DFT results

Task: estimate the r²SCAN result for Ce2Pd2Cd (P4/mbm, tetragonal).
Answer: electrons per atom (filled shells, Ce 5d) 2.3, band centre from the Fermi level (filled shells, Ce 5d) -2.20 eV, electrons per atom (filled shells, Ce 4f) 1.2, band centre from the Fermi level (filled shells, Ce 4f) -0.35 eV, electrons per atom (filled shells, Pd 4d) 9.2 and band centre from the Fermi level (filled shells, Pd 4d) -3.43 eV

Task: estimate the r²SCAN result for Sc6RuAl (I4/mmm).
Answer: largest spin moment within a sphere 0.64 μB

Q: What does r²SCAN give for Y2AuSn2 (C2/m, monoclinic)?
A: The nearest neighbours (Au–Sn) is 2.74 Å and the nearest neighbours (Y–Sn) is 3.09 Å.

Q: What does r2SCAN+rVV10 give for Fr2LiPuI6 (Fm-3m, cubic)?
A: The formation energy is -1.57 eV/atom.

Q: What does r²SCAN give for AgPdAuF6 (P4_2nm, tetragonal)?
A: The energy above hull is 100 meV/atom, the cohesive energy is 2.97 eV/atom, the density is 6.44 g/cm³ and the formation energy with spin-orbit coupling is -1.227 eV/atom.

Task: estimate the r²SCAN result for MnFe6Al3 (P21/m).
Answer: site moments (Mn) 3.26 μB

Task: estimate the r2SCAN shifted to the HSE06 gap result for Rb3SrZn2F9 (P-3m1, trigonal).
Answer: refractive index at long wavelengths 1.47, electronic permittivity 2.17, refractive index at 589 nm 1.48, birefringence at long wavelengths 0.002, birefringence at 589 nm 0.002 and Abbe number 99

Q: What does r2SCAN+U+rVV10 give for Tl2MgMnCl6 (P21/c)?
A: The sizes of spin moments (with spin-orbit coupling, Mn) is 4.48 μB.

Task: estimate the r²SCAN result for CaSi(BO3)2 (R-3, rhombohedral).
Answer: hole mass (in the ab plane) 3.2 m_e and hole mass (along c) 9.2 m_e

Task: estimate the r²SCAN result for TiCoOsAl (F-43m, cubic).
Answer: electron density of states mass 3.6 m_e, effective density of conduction states at 300 K 1.7e+20 per cm³, distance to the next conduction band 0.00 eV, hole mass 0.28 m_e, hole density of states mass 0.84 m_e and effective density of valence states at 300 K 1.9e+19 per cm³

Q: What does r2SCAN+rVV10 give for PdS2Cl6 (P-1, triclinic)?
A: The formation energy is -0.46 eV/atom.

Q: What does r²SCAN give for ErAlGe (Cmcm)?
A: The elastic constant (C44) is 56.2 GPa, the elastic constant (C55) is 48.8 GPa and the elastic constant (C66) is 87.3 GPa.

Task: estimate the r²SCAN result for V2CuSb3 (P-4m2).
Answer: formation energy -0.07 eV/atom

Q: What does r2SCAN+rVV10 give for NaPbInCl4 (P2_1/m, monoclinic)?
A: The volume is 28.6 Å³/atom.

Task: estimate the r2SCAN+rVV10 result for Ba2Pd6BiSb (C2/m, monoclinic).
Answer: nearest neighbours (Pd–Sb) 2.60 Å, nearest neighbours (Pd–Bi) 2.69 Å and nearest neighbours (Ba–Pd) 3.30 Å

Task: estimate the r2SCAN+rVV10 result for Cs8Bi2S (Immm).
Answer: electrons per atom (filled shells, S 3p) 5.4 and band centre from the valence band top (filled shells, S 3p) -1.91 eV

Q: What does r2SCAN with spin–orbit coupling give for Ag2Mg(SeO3)2 (C2/m, monoclinic)?
A: The r2SCAN gap with the coupling is 2.63 eV.

Q: What does r²SCAN give for RhPt3Ga (Cmcm)?
A: The plasma frequency is 3.82 eV, the rms Fermi velocity is 3.24 ×10⁵ m/s, the resistivity times mean free path is 12.3 ×10⁻¹⁶ Ω m², the lowest plasma frequency is 1.88 eV, the highest plasma frequency is 4.50 eV and the resistivity times mean free path along best axis is 8.63 ×10⁻¹⁶ Ω m².

Q: What does r²SCAN give for YPd3Pt2 (R-3m, rhombohedral)?
A: The calculated band gap with spin-orbit coupling is 0.00 eV.

Task: estimate the GW (G0W0 from r2SCAN) result for aluminium vanadate (P-1, triclinic).
Answer: calculated band gap 5.60 eV

Task: estimate the r2SCAN+rVV10 result for HgBeTe2 (P-4m2, tetragonal).
Answer: distance to the next valence band 0.00 eV

Task: estimate the r²SCAN result for Ag2GeF7 (C2/c, monoclinic).
Answer: formation energy -1.92 eV/atom

Q: What does r²SCAN give for V2Se (C2/m, monoclinic)?
A: The mean Bader charge (V) is 0.54 e and the mean Bader charge (Se) is -1.09 e.

Task: estimate the r2SCAN with spin–orbit coupling result for NiRhCu2 (C2/m).
Answer: magnetic anisotropy constant 0.64 MJ/m³, magnetic anisotropy energy 0.095 meV per magnetic atom and spin magnetisation 0.19 T